[DFT (LDA)] Pca2₁ ZrO2 with La on 6.25% and Nb on 6.25% of the cation sites, stress-free, single Zr28La2Nb2O64 special quasirandom structure, collective polarization reversal through the nonpolar tetragonal intermediate (remark: the same calculation in r2SCAN+rVV10 missed its lab check; probably an upper bound; real films switch at far lower fields): intrinsic coercive field from the maximum slope of the switching path, forward = 7.6 MV/cm, theoretical intrinsic coercivity from the steepest slope of the polarization-reversal path, backward = 8.2 MV/cm
[DFT-PBEsol] orthorhombic Pca2₁ ZrO2, (001) film, +3% biaxial strain, homogeneous switching via Pbcm with O crossing the cation planes (remark: the same calculation in r2SCAN+rVV10 missed its lab check; real films switch at far lower fields): intrinsic coercive field from the maximum slope of the switching path, forward = 13.9 MV/cm, theoretical intrinsic coercivity from the steepest slope of the polarization-reversal path, backward = 13.8 MV/cm
[DFT-PBEsol] Pca2₁ Hf0.5Zr0.5O2 with Ga on 12.5% and Nb on 12.5% of the cation sites, stress-free, single Hf12Zr12Ga4Nb4O64 special quasirandom structure, collective polarization reversal through the nonpolar tetragonal intermediate (remark: the same calculation in r2SCAN+rVV10 missed its lab check; the tetragonal structure is distorted; real films switch at far lower fields): intrinsic coercive field from the maximum slope of the switching path, forward = 5.8 MV/cm, theoretical intrinsic coercivity from the steepest slope of the polarization-reversal path, backward = 18.7 MV/cm
[r²SCAN+rVV10] Al0.67Sc0.33N (wurtzite), La content 16.7% of cation sites, (0001)-oriented film at -3% epitaxial strain, biaxial, one Al24Sc16La8N48 special quasirandom structure, uniform switching through the hexagonal layered (h-BN-type) phase (remark: this method missed its lab check; real films switch at far lower fields): intrinsic coercive field from the maximum slope of the switching path, forward = 40.8 MV/cm, theoretical intrinsic coercivity from the steepest slope of the polarization-reversal path, backward = 37.9 MV/cm
[DFT (r2SCAN)] wurtzite Al0.75Sc0.25N with Lu on 12.5% of the cation sites, stress-free, one quasi-random Al30Sc12Lu6N48 cell, uniform polarization reversal through the layered hexagonal structure (remark: the same calculation in r2SCAN+rVV10 missed its lab check; real films switch at far lower fields): intrinsic coercive field from the maximum slope of the switching path, forward = 14.5 MV/cm, theoretical intrinsic coercivity from the steepest slope of the polarization-reversal path, backward = 14.3 MV/cm
[DFT (r2SCAN)] wurtzite Al0.75Sc0.25N with B on 8.33% of the cation sites, stress-free, one quasi-random Al32Sc12B4N48 cell, uniform polarization reversal through the layered hexagonal structure (remark: the same calculation in r2SCAN+rVV10 missed its lab check; real films switch at far lower fields): intrinsic coercive field from the maximum slope of the switching path, forward = 21.9 MV/cm, theoretical intrinsic coercivity from the steepest slope of the polarization-reversal path, backward = 24.7 MV/cm
[r²SCAN+rVV10] Al0.83Sc0.17N (wurtzite), In content 2.08% of cation sites, no applied stress, one quasirandom Al39Sc8InN48 supercell, single-domain homogeneous reversal by way of the h-BN-type structure (remark: this method missed its lab check; real films switch at far lower fields): intrinsic coercive field from the maximum slope of the switching path, forward = 22.0 MV/cm, theoretical intrinsic coercivity from the steepest slope of the polarization-reversal path, backward = 22.1 MV/cm
[DFT-PBEsol] polar orthorhombic (Pca21) HfO2 with Bi on 6.25% of the cation sites and compensating vacancies on 1.56% of the O sites, stress-free, one quasi-random Hf30Bi2O63 cell, uniform polarization reversal with the polar and spacer layers swapping roles (remark: the same calculation in r2SCAN+rVV10 missed its lab check; real films switch at far lower fields): intrinsic coercive field from the maximum slope of the switching path, forward = 14.2 MV/cm, theoretical intrinsic coercivity from the steepest slope of the polarization-reversal path, backward = 10.8 MV/cm
[DFT (r2SCAN)] Pca2₁ ZrO2 with Gd on 6.25% and Ta on 6.25% of the cation sites, stress-free, one Zr28Gd2Ta2O64 SQS, homogeneous ferroelectric reversal, oxygen shifting across the cation planes via the Pbcm phase (remark: the same calculation in r2SCAN+rVV10 missed its lab check; real films switch at far lower fields): intrinsic coercive field from the maximum slope of the switching path, forward = 14.5 MV/cm, theoretical intrinsic coercivity from the steepest slope of the polarization-reversal path, backward = 14.6 MV/cm
[r²SCAN+rVV10] polar orthorhombic (Pca2_1) ZrO2, Y on 12.5% of cation sites, Ce on 6.25% of cation sites, compensating O vacancies on 3.12% of O sites, stress-free, single Zr26Y4Ce2O62 special quasirandom structure, collective polarization reversal through the nonpolar tetragonal intermediate (remark: this method missed its lab check; the polar phase is strongly distorted; includes an atom's hop to another site; the path passes a structure below both polar states; real films switch at far lower fields): intrinsic coercive field from the maximum slope of the switching path, forward = 6.8 MV/cm, theoretical intrinsic coercivity from the steepest slope of the polarization-reversal path, backward = 8.6 MV/cm
[r²SCAN+rVV10] wurtzite GaN with B on 4.17% of the cation sites, (0001) film at -1% biaxial strain, one quasi-random Ga46B2N48 cell, uniform polarization reversal through the layered hexagonal structure (remark: this method missed its lab check; real films switch at far lower fields): intrinsic coercive field from the maximum slope of the switching path, forward = 44.9 MV/cm, theoretical intrinsic coercivity from the steepest slope of the polarization-reversal path, backward = 44.9 MV/cm
[DFT (r2SCAN)] Mn-substituted polar orthorhombic HfO2 with Mn on 9.38% of cation sites and 4.69% of the O sites vacant to compensate it, stress-free, one SQS (Hf29Mn3O61), homogeneous switching, polar layers become spacers and spacers become polar (remark: the same calculation in r2SCAN+rVV10 missed its lab check; the polar phase is strongly distorted; real films switch at far lower fields): intrinsic coercive field from the maximum slope of the switching path, forward = 7.7 MV/cm, theoretical intrinsic coercivity from the steepest slope of the polarization-reversal path, backward = 3.7 MV/cm
[DFT (LDA)] polar orthorhombic ZrO2 containing Ge on 3.12% of cation sites and uncompensated V_O on 3.12% of O sites, stress-free, one Zr31GeO62 SQS, homogeneous ferroelectric reversal, oxygen shifting across the cation planes via the Pbcm phase (remark: the same calculation in r2SCAN+rVV10 missed its lab check; real films switch at far lower fields): intrinsic coercive field from the maximum slope of the switching path, forward = 11.9 MV/cm, theoretical intrinsic coercivity from the steepest slope of the polarization-reversal path, backward = 11.5 MV/cm
[DFT (LDA)] GaN (wurtzite), Er content 41.7% of cation sites, no applied stress, one quasirandom Ga28Er20N48 supercell, single-domain homogeneous reversal by way of the h-BN-type structure (remark: the same calculation in r2SCAN+rVV10 missed its lab check; real films switch at far lower fields): intrinsic coercive field from the maximum slope of the switching path, forward = 16.6 MV/cm, theoretical intrinsic coercivity from the steepest slope of the polarization-reversal path, backward = 18.8 MV/cm
[DFT (r2SCAN)] Mg-substituted polar orthorhombic HfO2 with Mg on 3.12% of cation sites and 1.56% of the O sites vacant to compensate it, film orientation (001), biaxial strain -1%, one Hf31MgO63 SQS, switching path: uniform, via Pbcm, oxygen through the cation planes (remark: the same calculation in r2SCAN+rVV10 missed its lab check; real films switch at far lower fields): intrinsic coercive field from the maximum slope of the switching path, forward = 18.2 MV/cm, theoretical intrinsic coercivity from the steepest slope of the polarization-reversal path, backward = 18.1 MV/cm
[DFT (r2SCAN)] orthorhombic Pca2₁ HfO2, (111) film at 0% in-plane biaxial strain, single-domain switching, polar and nonpolar (spacer) layers trading places (remark: the same calculation in r2SCAN+rVV10 missed its lab check; another path to the same state is lower; real films switch at far lower fields): intrinsic coercive field from the maximum slope of the switching path, forward = 14.4 MV/cm, theoretical intrinsic coercivity from the steepest slope of the polarization-reversal path, backward = 14.5 MV/cm
[DFT-PBEsol] Pca2₁ Hf0.25Zr0.75O2 with 6.25% Ge on the cation sites, stress-free, one Zr23Hf7Ge2O64 SQS, homogeneous ferroelectric reversal, oxygen shifting across the cation planes via the Pbcm phase (remark: the same calculation in r2SCAN+rVV10 missed its lab check; real films switch at far lower fields): intrinsic coercive field from the maximum slope of the switching path, forward = 16.9 MV/cm, theoretical intrinsic coercivity from the steepest slope of the polarization-reversal path, backward = 17.0 MV/cm
[DFT (r2SCAN)] wurtzite Al0.67Sc0.33N with Mg on 8.33% of the cation sites and Ti on 8.33% of the cation sites, stress-free, one quasi-random Al24Sc16Ti4Mg4N48 cell, uniform polarization reversal through the layered hexagonal structure (remark: the same calculation in r2SCAN+rVV10 missed its lab check; real films switch at far lower fields): intrinsic coercive field from the maximum slope of the switching path, forward = 6.0 MV/cm, theoretical intrinsic coercivity from the steepest slope of the polarization-reversal path, backward = 5.3 MV/cm
[r²SCAN+rVV10] wurtzite Zn0.67Mg0.33O with Ti on 2.08% of the cation sites and compensating vacancies on 2.08% of the cation sites, stress-free, one quasi-random Zn30Mg16TiO48 cell, uniform polarization reversal through the layered hexagonal structure (remark: this method missed its lab check; real films switch at far lower fields): intrinsic coercive field from the maximum slope of the switching path, forward = 8.8 MV/cm, theoretical intrinsic coercivity from the steepest slope of the polarization-reversal path, backward = 4.5 MV/cm
[DFT (r2SCAN)] polar orthorhombic (Pca21) ZrO2 with Ge on 6.25% of the cation sites and uncompensated vacancies on 1.56% of the O sites, stress-free, one quasi-random Zr30Ge2O63 cell, uniform polarization reversal with the polar and spacer layers swapping roles (remark: the same calculation in r2SCAN+rVV10 missed its lab check; real films switch at far lower fields): intrinsic coercive field from the maximum slope of the switching path, forward = 14.0 MV/cm, theoretical intrinsic coercivity from the steepest slope of the polarization-reversal path, backward = 4.6 MV/cm
[DFT (r2SCAN)] Pca2₁ ZrO2 with 6.25% Ce on the cation sites, (111) film, -3% biaxial strain, Zr30Ce2O64 SQS cell, homogeneous polarization switching via the tetragonal phase (remark: the same calculation in r2SCAN+rVV10 missed its lab check; real films switch at far lower fields): intrinsic coercive field from the maximum slope of the switching path, forward = 11.6 MV/cm, theoretical intrinsic coercivity from the steepest slope of the polarization-reversal path, backward = 7.5 MV/cm
[r²SCAN+rVV10] wurtzite-type ZnO, (0001) layer under equibiaxial strain of -3%, domain-wall-free polarity inversion through the h-BN-like layered structure (remark: this method missed its lab check; real films switch at far lower fields): intrinsic coercive field from the maximum slope of the switching path, forward = 48.8 MV/cm, theoretical intrinsic coercivity from the steepest slope of the polarization-reversal path, backward = 48.7 MV/cm
[r²SCAN+rVV10] ZnO (wurtzite), Mg content 50% of cation sites, (0001)-oriented film at -3% epitaxial strain, biaxial, one Zn24Mg24O48 special quasirandom structure, uniform switching through the hexagonal layered (h-BN-type) phase (remark: this method missed its lab check; real films switch at far lower fields): intrinsic coercive field from the maximum slope of the switching path, forward = 40.2 MV/cm, theoretical intrinsic coercivity from the steepest slope of the polarization-reversal path, backward = 39.8 MV/cm
[DFT (r2SCAN)] Sc-substituted polar orthorhombic HfO2 with Sc on 6.25% of cation sites and 1.56% of the O sites vacant to compensate it, stress-free, single Hf30Sc2O63 special quasirandom structure, collective polarization reversal through the nonpolar tetragonal intermediate (remark: the same calculation in r2SCAN+rVV10 missed its lab check; real films switch at far lower fields): intrinsic coercive field from the maximum slope of the switching path, forward = 16.1 MV/cm, theoretical intrinsic coercivity from the steepest slope of the polarization-reversal path, backward = 15.2 MV/cm
[DFT (r2SCAN)] polar orthorhombic (Pca21) HfO2 with Sr on 3.12% of the cation sites and compensating vacancies on 1.56% of the O sites, (111) film at +2% biaxial strain, one quasi-random Hf31SrO63 cell, uniform polarization reversal with the polar and spacer layers swapping roles (remark: the same calculation in r2SCAN+rVV10 missed its lab check; another path to the same state is lower; real films switch at far lower fields): intrinsic coercive field from the maximum slope of the switching path, forward = 10.4 MV/cm, theoretical intrinsic coercivity from the steepest slope of the polarization-reversal path, backward = 9.3 MV/cm
[DFT-PBEsol] Pca2₁ ZrO2 with Lu on 6.25% and Ta on 6.25% of the cation sites, stress-free, one SQS (Zr28Lu2Ta2O64), homogeneous switching, polar layers become spacers and spacers become polar (remark: the same calculation in r2SCAN+rVV10 missed its lab check; another path to the same state is lower; real films switch at far lower fields): intrinsic coercive field from the maximum slope of the switching path, forward = 14.1 MV/cm, theoretical intrinsic coercivity from the steepest slope of the polarization-reversal path, backward = 14.6 MV/cm
[DFT (r2SCAN)] substoichiometric polar Pca2_1 ZrO2 with uncompensated oxygen vacancies occupying 6.25% of the O sublattice, stress-free conditions, Zr32O60 computational cell, concerted polarization reversal of the whole cell via the tetragonal state (remark: the same calculation in r2SCAN+rVV10 missed its lab check; probably an upper bound; real films switch at far lower fields): intrinsic coercive field from the maximum slope of the switching path, forward = 10.6 MV/cm, theoretical intrinsic coercivity from the steepest slope of the polarization-reversal path, backward = 10.8 MV/cm
[DFT (LDA)] Dy-substituted polar orthorhombic HfO2 with Dy on 12.5% of cation sites and 3.12% of the O sites vacant to compensate it, stress-free, one SQS (Hf28Dy4O62), homogeneous switching, polar layers become spacers and spacers become polar (remark: the same calculation in r2SCAN+rVV10 missed its lab check; real films switch at far lower fields): intrinsic coercive field from the maximum slope of the switching path, forward = 8.2 MV/cm, theoretical intrinsic coercivity from the steepest slope of the polarization-reversal path, backward = 3.0 MV/cm
[r²SCAN+rVV10] wurtzite AlN with La on 8.33% of the cation sites, (0001) film at +2% biaxial strain, one quasi-random Al44La4N48 cell, uniform polarization reversal through the layered hexagonal structure (remark: this method missed its lab check; real films switch at far lower fields): intrinsic coercive field from the maximum slope of the switching path, forward = 28.0 MV/cm, theoretical intrinsic coercivity from the steepest slope of the polarization-reversal path, backward = 27.5 MV/cm
[DFT (r2SCAN)] vacancy-compensated, anion-doped Pca2₁ ZrO2 with N on 3.12% of anion sites and 1.56% of O sites empty, zero stress, Zr32O61N2 supercell, homogeneous switching with the polar and spacer layers exchanging roles (remark: the same calculation in r2SCAN+rVV10 missed its lab check; real films switch at far lower fields): intrinsic coercive field from the maximum slope of the switching path, forward = 8.9 MV/cm, theoretical intrinsic coercivity from the steepest slope of the polarization-reversal path, backward = 5.1 MV/cm
[DFT (LDA)] Gd-substituted polar orthorhombic ZrO2 with Gd on 6.25% of cation sites and 1.56% of the O sites vacant to compensate it, (001) film, -2% biaxial strain, Zr30Gd2O63 SQS cell, homogeneous polarization switching via the tetragonal phase (remark: the same calculation in r2SCAN+rVV10 missed its lab check; real films switch at far lower fields): intrinsic coercive field from the maximum slope of the switching path, forward = 11.0 MV/cm, theoretical intrinsic coercivity from the steepest slope of the polarization-reversal path, backward = 9.7 MV/cm
[DFT (LDA)] polar orthorhombic (Pca21) HfO2 with Al on 12.5% of the cation sites, Ti on 6.25% of the cation sites and compensating vacancies on 3.12% of the O sites, stress-free, one quasi-random Hf26Al4Ti2O62 cell, uniform polarization reversal with the polar and spacer layers swapping roles (remark: the same calculation in r2SCAN+rVV10 missed its lab check; the polar phase is strongly distorted; real films switch at far lower fields): intrinsic coercive field from the maximum slope of the switching path, forward = 8.5 MV/cm, theoretical intrinsic coercivity from the steepest slope of the polarization-reversal path, backward = 12.2 MV/cm